compound  space group  method  result
CrP₂O₇  No. 4  r2SCAN+U, with HSE06's ε∞  maximum electromechanical coupling coefficient k_t² 1.3 %; maximum longitudinal piezoelectric voltage coefficient 49.4 mV m/N; max. harvester FoM e31,f²/ε 2.4 GPa; maximum thickness-shear mode (TSM) coupling k² 1.9 %
chalcopyrite ZnSiAs₂  No. 122  r²SCAN  maximum electromechanical coupling coefficient k_t² 0.1 %; largest d33 over all crystal orientations 0.9 pC/N; piezoelectric coefficient e33 along the direction of its maximum 0.11 C m⁻²; highest e31,f of a substrate-clamped film 0.16 C m⁻²; maximum longitudinal piezoelectric voltage coefficient 7.6 mV m/N; max. harvester FoM e31,f²/ε 0.2 GPa
chalcopyrite CuGaS2  I-42d  r²SCAN  maximum electromechanical coupling coefficient k_t² 0.1 %; largest d33 over all crystal orientations 0.9 pC/N; piezoelectric coefficient e33 along the direction of its maximum 0.09 C m⁻²; highest e31,f of a substrate-clamped film 0.09 C m⁻²; maximum longitudinal piezoelectric voltage coefficient 10.0 mV m/N; max. harvester FoM e31,f²/ε 0.1 GPa
Al₂GeS  No. 122  r²SCAN  maximum electromechanical coupling coefficient k_t² 0.3 %; largest d33 over all crystal orientations 2.2 pC/N; piezoelectric coefficient e33 along the direction of its maximum 0.22 C m⁻²; highest e31,f of a substrate-clamped film 0.21 C m⁻²; maximum longitudinal piezoelectric voltage coefficient 19.8 mV m/N; max. harvester FoM e31,f²/ε 0.4 GPa
GaAl₃O₆  No. 146  r2SCAN+U  maximum electromechanical coupling coefficient k_t² 0.2 %; largest d33 over all crystal orientations 0.8 pC/N; piezoelectric coefficient e33 along the direction of its maximum 0.31 C m⁻²; highest e31,f of a substrate-clamped film 0.24 C m⁻²; maximum longitudinal piezoelectric voltage coefficient 8.5 mV m/N; max. harvester FoM e31,f²/ε 0.6 GPa
rutile (TiO₂)  -  a symmetry test for piezoelectricity  maximum electromechanical coupling coefficient k_t² 0.0 %; largest d33 over all crystal orientations 0.0 pC/N; absolute value of the piezoelectric charge constant d33 along the c axis 0.0 pC/N; piezoelectric coefficient e33 along the direction of its maximum 0.00 C m⁻²; highest e31,f of a substrate-clamped film 0.00 C m⁻²; maximum longitudinal piezoelectric voltage coefficient 0.0 mV m/N
CaHo2ZrN4  Fmm2  r²SCAN  maximum electromechanical coupling coefficient k_t² 21.8 %; largest d33 over all crystal orientations 35.6 pC/N; piezoelectric coefficient e33 along the direction of its maximum 4.74 C m⁻²; highest e31,f of a substrate-clamped film 4.83 C m⁻²; maximum longitudinal piezoelectric voltage coefficient 62.7 mV m/N; max. harvester FoM e31,f²/ε 43.3 GPa
Al₂TeS₂  No. 109  r2SCAN+rVV10  maximum electromechanical coupling coefficient k_t² 0.4 %; largest d33 over all crystal orientations 3.38 pC/N; piezoelectric coefficient e33 along the direction of its maximum 0.12 C m⁻²; highest e31,f of a substrate-clamped film 0.17 C m⁻²; maximum longitudinal piezoelectric voltage coefficient 56.8 mV m/N; max. harvester FoM e31,f²/ε 0.5 GPa
Ca₄MnSe₅  No. 82  r2SCAN+rVV10, with HSE06's ε∞  maximum electromechanical coupling coefficient k_t² 3.8 %; maximum longitudinal piezoelectric voltage coefficient 260.8 mV m/N; max. harvester FoM e31,f²/ε 2.6 GPa; maximum thickness-shear mode (TSM) coupling k² 14.4 %
CuAlTe₂  No. 122  r²SCAN  maximum electromechanical coupling coefficient k_t² 0.0 %; largest d33 over all crystal orientations 0.7 pC/N; piezoelectric coefficient e33 along the direction of its maximum 0.05 C m⁻²; highest e31,f of a substrate-clamped film 0.05 C m⁻²; maximum longitudinal piezoelectric voltage coefficient 8.1 mV m/N; max. harvester FoM e31,f²/ε 0.0 GPa
Sr-åkermanite (Sr2MgSi2O7)  P-421m  r²SCAN  maximum electromechanical coupling coefficient k_t² 0.0 %; largest d33 over all crystal orientations 0.1 pC/N; piezoelectric coefficient e33 along the direction of its maximum 0.02 C m⁻²; highest e31,f of a substrate-clamped film 0.15 C m⁻²; maximum longitudinal piezoelectric voltage coefficient 0.9 mV m/N; max. harvester FoM e31,f²/ε 0.4 GPa
Cd₂MnTe₃  No. 156  r2SCAN+rVV10, with PBEsol+U's ε∞  maximum electromechanical coupling coefficient k_t² 0.2 %; maximum longitudinal piezoelectric voltage coefficient 33.0 mV m/N; max. harvester FoM e31,f²/ε 0.1 GPa; maximum thickness-shear mode (TSM) coupling k² 0.5 %